[GGA-PBEsol] Li2SiN2 (I4/mmm), with the lattice vectors of Li2CN2: conduction-band effective mass = 0.29 m_0
[mBJ] ZnSiN2 (P3m1), -2% equibiaxial strain in (0001): hole eff. mass (directional harmonic avg.) = 0.858 m_0